Computed values

AuCl3 (P21/c), +2.25% biaxial strain in the (001) plane, other dimensions held
functional: HSE06+D3(BJ)
calculated minimum direct band gap: 2.578 eV
median energy of optical transitions: 6.088 eV

Al7PSb6 (I-4m2), +0.5% uniaxial strain along [100]
functional: r²SCANh
calculated minimum direct band gap: 1.596 eV

ScPb2TaO6 (P4/mbm), -3% uniaxial strain along [100], other dimensions held
functional: DFT (PBEsol)
calculated minimum direct band gap: 1.657 eV

In$_{2}$ZrSe$_{3}$ (#11), (010) in-plane biaxial strain of +2.4%
functional: DFT (r2SCAN)
calculated minimum direct band gap: 0.291 eV

tetragonal AgGaS$_{2}$, (100) in-plane biaxial strain of -1.6%
functional: evGW0@r²SCAN
calculated minimum direct band gap: 2.449 eV
experimental value: unstrained AgGaS2 (chalcopyrite, I-42d): band gap 2.6 eV (direct, approximate)

C$_{5}$H$_{4}$Br$_{2}$OS$_{2}$ (#15), P = 2 GPa
functional: GW (G0W0 from PBE)
calculated minimum direct band gap: 3.915 eV

CaMg$_{2}$P$_{2}$ (#139)
functional: DFT (PBEsol)
calculated minimum direct band gap: 1.072 eV

Mg$_{5}$SnS$_{4}$Te$_{2}$ (#156)
functional: hybrid DFT (HSE06)
calculated minimum direct band gap: 1.927 eV